formula & space group & theory & remark & E$_{form}$ [eV/atom] \\
\hline
BaCa$_{2}$S$_{3}$ & No. 71 & MS1 & - & -2.2 \\
Mg$_{2}$NaInSe$_{4}$ & No. 8 & r2SCAN meta-GGA & - & -1.2 \\
ZrTiGe & P-62m & HSE06 hybrid DFT & doubtful: it includes the strain energy of another functional's geometry & -0.8 \\
TaRhCo & P63/mmc & HSE06 hybrid DFT & - & -0.3 \\
BaCdAgGe$_{2}$ & No. 119 & r2SCAN meta-GGA & - & -0.4 \\
Ti4Se7S & Cm & DFT-LDA & doubtful: it includes the strain energy of another functional's geometry & -1.2 \\
Li$_{4}$Zn$_{4}$As$_{3}$P & No. 8 & MACE-MPA-0+D3(BJ) (machine-learned potential) & - & -0.5 \\
CsTaO$_{3}$ & No. 148 & HSE06 hybrid DFT & - & -2.7 \\
VNbMo4 & P-3m1 & PET-OMat-S (machine-learned potential) & - & -0.1 \\
TaAuAl & No. 129 & DFT (PBEsol) & - & -0.3 \\
CdHg3Se2Te2 & Cmm2 & DFT (PBEsol) & - & -0.2 \\
AgAlSeS & No. 24 & vdW-DF-cx & - & -0.7 \\
InAlBSb$_{3}$ & No. 8 & MS-B86bl & doubtful: it includes the strain energy of another functional's geometry & 0.1 \\
ZrTa$_{2}$C & No. 65 & DFT (PBEsol) & - & -0.5 \\
LiKMoSe4 & I-4 & r2SCAN meta-GGA & - & -0.8 \\
Mg$_{3}$CdB$_{8}$ & No. 191 & r²SCAN+D4 & doubtful: it includes the strain energy of another functional's geometry & 0.0 \\